CoPtZn2 (space group Fm-3m), (110) surface, 6.2 Å film | HSE03 | density of states within about 0.2 eV of the Fermi level: 0.319 states/eV per atom | largest spin moment on one atom: 1.954 μB
Co2SnGe (space group P21/c), (010) surface, 9.4 Å film | HSE06 | computed band gap: 0.00 eV
TiMnTe4 (space group P-3m1), neutral Ti_Te (next to 3 Mn), supercell size: 24 atoms | rVV10 (remark: doubtful) | density of states within about 0.4 eV of the Fermi level: 0.664 states/eV per atom | spin polarisation near the Fermi level: -9.74 % | net spin moment of the cell: 9.746 μB | largest spin moment on one atom: 3.144 μB
Cd2Hg3S2Te3 (space group R3m), (11-20) surface plane, 8.8-Å-thick slab | HISS | computed band gap: 1.90 eV
TeBr4 (space group C2/c), neutral Br vacancy (2-fold site), 30-atom cell | r2SCAN+rVV10 | computed widest gap near the Fermi level: 0.790 eV | computed gap between filled and empty levels: 0.786 eV
GeCr2VSe6 (space group R3), Ti_Cr (site 2 of 2), 1-in-8 replacement | r²SCAN | density of states within about 0.4 eV of the Fermi level: 0.350 states/eV per atom | spin polarisation near the Fermi level: 44.87 % | net spin moment of the cell: 27.97 μB | largest spin moment on one atom: 3.061 μB
NbB3 (space group C2/c) | vdW-DF3-opt2 | density of states within about 0.4 eV of the Fermi level: 0.250 states/eV per atom
Zr3Ni8Al (space group Cm), Sc_Zr (next to 1 Al, 12 Ni and 3 Zr), 1-in-9 replacement | HSE06 | density of states within about 0.4 eV of the Fermi level: 0.494 states/eV per atom
Sc5Si3 (space group P63/mcm), Sb substituting for Sc (15-fold site), 1 in 20 | LDA | density of states within about 0.4 eV of the Fermi level: 0.697 states/eV per atom
MnAl (space group P4/mmm), (101) surface plane, 10.7-Å-thick slab | HSE06 | net moment: 1.72 μB per atom
SnGe11 (space group P-4m2), Al substituting for Ge (site 1 of 6), 1 in 44 | r²SCAN | lattice constant a: 4.064 Å | lattice constant c: 17.31 Å | mean distance from the doped site to its 4 nearest neighbours: 2.464 Å | change in volume per atom: 0.159 %
NiTi2O5 (space group Cmcm), (001) surface plane, 14.8-Å-thick slab | HSE06 | electron affinity: 2.87 eV